Calculated properties

reaction [CH3][N]1[SiH2]2[N]([CH3])[C]12[CH3]* → [CH3][N]1[SiH]2[N]([CH3])[C]12[CH3]* + H* on Ni/Si-terminated NiSi(010) (axes b < a < c); harmonic transition-state theory on rev-vdW-DF2 (remark: this method missed its lab check on barriers; a bond is so stretched that an adsorbate may be little more than its pieces); base-10 logarithm of the forward reaction rate constant in s⁻¹ at 200 °C 11.5; base-10 logarithm of the forward reaction rate constant in s⁻¹ at 300 °C 11.8; base-10 logarithm of the forward reaction rate constant in s⁻¹ at 400 °C 12.1
non-crystalline In–Ga–Zn oxide with [In]:[Ga]:[Zn] = 4:1:1, O atom (bonded to 3 In and 1 Ga; to 3 In without the defect; 3.62 Å from the defect) at interstitial H (charge +1; as a hydroxyl; nearest metals Ga at 2.3 Å, Ga at 2.6 Å, In at 2.7 Å, Zn at 3.2 Å and In at 3.2 Å); DFT-r2SCAN (remark: such values missed their lab check; a learned potential made the glass); NQCC C_Q for ¹⁷O -1.46 MHz; quadrupole asymmetry parameter η 0.68
hydroxylated α-Al2O3(0001), with 15.3 bridging OH per nm², Cl atom (in ClHSi; bonded to Si; accepting an H bond from O) of the adsorbed product of the step O-H* + O-SiHCl2* → (O)2SiHCl* + HCl (earlier: SiHCl3 binds at O-H and loses Cl as HCl), coverage 0.73 per nm²; HSE06 ΔSCF on r2SCAN+rVV10 geometries (remark: not checked against measurements; the product may have lower forms); Cl 2p3/2 core-electron binding energy shift (ΔCEBE) relative to Cl bound to Si in an isolated SiHCl₃ molecule -3.57 eV
gas-phase protolysis Cu(acac)2 + CH3CH(CH3)OH → Cu(CH3CH(CH3)O)(acac) + Hacac, Hacac: acetylacetone (enol), acac: acetylacetonate; PBE0-D3(BJ)//ωB97X-D3(BJ) (remark: the same calculation in ωB97M-V missed its lab check on transition metals' reaction enthalpies); enthalpy of reaction at 298 K 91.7 kJ/mol
non-crystalline Ga-Zn oxide of metal composition Ga:Zn = 5:1, O atom (neighbours Ga at 1.89 Å (which has 4 O), Ga at 1.92 Å (4 O), Ga at 1.97 Å (6 O), Zn at 2.07 Å (6 O)), pristine, quenched model 3; LAK ΔSCF on r2SCAN geometries (remark: not checked against measurements; a learned potential made the glass); O 1s core-level binding energy shift relative to the O average in the defect-free film 0.44 eV
Sc:HfO₂ in the antipolar Pbca phase, 6.25 cation% Sc, with compensating V_O on 1.56% of O sites, 0% biaxial strain relative to the polar phase's (001) plane, lowest-energy orientation for this phase, one Hf₃₀Sc₂O₆₃ SQS cell; HSE06 on r2SCAN+rVV10 geometries (remark: not checked against measurements); shift of the highest occupied level from its position in the polar Pca2_1 film, using anion alignment -0.10 eV; ΔEC relative to the polar Pca21 film (aligned at the anions) -0.04 eV
Mg diffusion along the Σ = 5 symmetrical [001] tilt boundary on the (210) plane in body-centred cubic Mo; RPBE (remark: the same calculation in r2SCAN missed its lab check); E_seg relative to the most stable bulk Mo site (negative = bound) -0.59 eV
SiO2 on the polar faces of GaN, added F atom (bonded to 1 Ga at 1.77 Å; 1.0 Å into the amorphous SiO2 from the interface at the Ga face (0001) of GaN) at an O vacancy with added 2 F (charge 0; 0.9 Å into the amorphous SiO2 from the interface at the Ga face (0001) of GaN) in a stack; HSE06 ΔSCF (remark: atoms' shifts narrowly missed their lab check; one small model of the interface); F 1s line position on the binding-energy scale (GaN VBM at zero, calibrated to one measured line) 681.54 eV
non-crystalline In-Zn oxide of metal composition In:Zn = 1:2, O atom (bonded to 2 In and 2 Zn at 2.03 to 2.19 Å), pristine, quenched model 4; HSE06 on r2SCAN geometries (remark: such values missed their lab check; a learned potential made the glass); NQCC C_Q for ¹⁷O -2.69 MHz
antipolar orthorhombic (Pbca) HfO2 with Y on 12.5% of the cation sites and compensating vacancies on 3.12% of the O sites, with the dopants clustered on neighbouring sites, variable-cell relaxation to zero stress, Hf₂₈Y₄O₆₂ supercell; DFT-PBEsol; shortest edge length of the pseudo-cubic unit cell 5.038 angstrom; second-longest pseudocubic lattice parameter 5.109 angstrom; max(apc, bpc, cpc) 5.227 angstrom
ZrSiO₄ (zirconium silicate) (I4₁/amd), La-P pair (La_{Zr}–P_{Si}), charge state -2; DFT-r2SCAN; QTAIM charge of a single O atom 0.5 Å away from the defect centre -1.47 e; QTAIM charge of a single O atom 2.2 Å away from the defect centre -1.47 e; QTAIM charge of a single O atom 2.4 Å away from the defect centre -1.46 e; Bader charge of one O atom 2.7 Å from the defect center (lower value of the 2 types at that distance) -1.51 e; Bader charge on a single O atom at 2.7 Å from the defect centre, the higher of 2 distinct values there -1.19 e; QTAIM charge of a single O atom 3.0 Å away from the defect centre -1.44 e
the reaction CH3OH* → CH3O* + H* on Ir(111) precovered with 2.5 Me-amd per nm², 1.61 nm² cell, Me-amd: N,N'-dimethylacetamidinate; rev-vdW-DF2 (remark: this method missed its lab check on clean surfaces' barriers); energy barrier for the surface reaction from the adsorbed initial state 0.67 eV; reverse barrier referenced to the products adsorbed separately 0.55 eV
AlF₃ (aluminum fluoride), Al PKA, α-AlF₃, CN = 6 (F), 176 atoms, 0 K, knock-on along the Miller–Bravais direction [0.3 0.7 -1 0.59], 9° from the closest bond, miss distance 0.3 Å to the F atom 1.8 Å in front, one MD run with 67.5 eV PKA energy; r2SCAN molecular dynamics; PKA displacement magnitude Δr(t = 3.59 fs) 0.76 angstrom; PKA displacement magnitude Δr(t = 5.23 fs) 1.01 angstrom; PKA displacement magnitude Δr(t = 7.05 fs) 1.15 angstrom; PKA displacement magnitude Δr(t = 10.76 fs) 1.34 angstrom; PKA displacement magnitude Δr(t = 15.86 fs) 1.57 angstrom; PKA displacement magnitude Δr(t = 24.25 fs) 1.93 angstrom
bare rutile TiO2(110), etch step *TiCl + HCl(g) → *TiCl-Cl + H (on 1 O) (HCl splitting its H-Cl bond; once the site has reacted with 1 HCl), 1.15 nm² cell; rev-vdW-DF2//r2SCAN+rVV10 (remark: not checked against measurements; sensitive to the slab's thickness); adsorption energy of the unreacted molecule (negative = exothermic) -0.58 eV
NbSi₂ (niobium disilicide) (P6₂22), suspended 0.59 nm diameter [2-1-10]-oriented nanowire, Nb₃Si₆ per period, 9 atoms in total; DFT-r2SCAN (remark: partly reconstructed from the ideal cut; magnetic here, unlike the bulk, perhaps spuriously; functionals differ widely on its moments; another spin state competes); density of states at the Fermi level 0.408 states/(eV atom)
orthorhombic Sb2Se3 (Pnma), Cd on Sb's site, on the 4c site with 6 Se neighbours at a mean 2.95 Å, with the pure elements as reservoirs; rev-vdW-DF2 with HSE06 band edges (remark: not checked against measurements); formation energy with the Fermi level at midgap -0.14 eV; favored charge state for the Fermi level at the gap center -1 e
the reaction AlH2(N(CH3)3)* → AlH2* + N(CH3)3* on Al-terminated D023-ZrAl3(110); rev-vdW-DF2 (remark: this method missed its lab check); energy barrier for the surface reaction from the adsorbed initial state 0.63 eV
a single Cr adatom on Ni(111); r2SCAN+rVV10 (remark: this method missed its lab check on metal adatoms); adatom binding energy relative to the free atom (negative = bound) -2.769 eV
Cu (copper) (Fm-3m), substitutional-interstitial Co-B pair (Co on the Cu site), supercell of 108 sites, pair distance 4.04 Å, 1 shared host neighbour, B with 6 neighbouring Cu; PBEsol on rescaled r2SCAN geometries (remark: not checked against measurements; the lone B has another site of nearly the same energy); binding energy Eb (positive values indicate an attractive interaction) 0.031 eV
GaN (gallium nitride), Cr-on-Ga substitution, charge -1, spin 2, about C3v symmetry, nucleus: Ga with 4 N at 1.92 to 1.97 Å, 3.17 Å from the atom with the most spin, mean of 3 alike; r2SCAN on HSE06 geometries; ⁶⁹Ga nuclear quadrupole coupling eQV_zz/h -9.67 MHz; net spin within the atom's Voronoi cell 0.012 electrons
W substitution for Si at the Σ11 (113)[1-10] symmetric tilt GB in fluorite NiSi₂, Γ = 1/0.72 atoms/nm²; DFT-PBEsol (remark: not checked against measurements; the cut leaves faces that lie above the crystal's plain ones); solute-induced change in the work of separation per solute atom in the Rice-Wang model, solute staying where cleavage leaves it (negative = embrittling) 2.37 eV
clean (100) surface of TiN, one impact of a neutral 5 eV Cl atom, normal incidence, aim offset 0.1 Å from the highest Ti atom, miss distances 0.10 Å from Ti at 0.2 Å depth and 0.10 Å from N at 2.2 Å depth, slab 0 K, depth below the host's highest atom, negative above; r2SCAN molecular dynamics (remark: one trajectory, not a mean); projectile nearest-neighbour distance after 1.3 fs 3.54 angstrom; projectile nearest-neighbour distance after 10.8 fs 2.89 angstrom; projectile nearest-neighbour distance after 20 fs 2.20 angstrom; projectile nearest-neighbour distance after 31.2 fs 1.65 angstrom; projectile nearest-neighbour distance after 39.2 fs 2.02 angstrom; projectile nearest-neighbour distance after 57 fs 3.07 angstrom
melt-quenched amorphous InGaZnO₄ (quench rate 3 K/ps), In atom (neighbours O at 2.04, 2.05, 2.09, 2.17 and 2.24 Å; nearest metal Ga at 3.06 Å; 2.64 Å from the defect) at interstitial H (charge +1; as a hydroxyl; nearest metals Ga at 2.4 Å, Zn at 2.5 Å, In at 2.6 Å, In at 3.1 Å and Zn at 3.1 Å); HSE06 on r2SCAN geometries (remark: such values missed their lab check, which had only other elements; a learned potential made the glass); nuclear quadrupole interaction constant C_Q(¹¹⁵In) 281 MHz; quadrupole asymmetry parameter η 0.26
lone W ad-atom on Ag(100); transition-state theory on r2SCAN+rVV10 (remark: this method missed its lab check on barriers; the prefactor is assumed, and may be tenfold off); exchange frequency per pathway with a surface atom at 25 °C 9500 s⁻¹; exchange frequency per pathway with a surface atom at 100 °C 460000 s⁻¹; exchange frequency per pathway with a surface atom at 250 °C 3.8e+07 s⁻¹; exchange frequency per pathway with a surface atom at 400 °C 4.4e+08 s⁻¹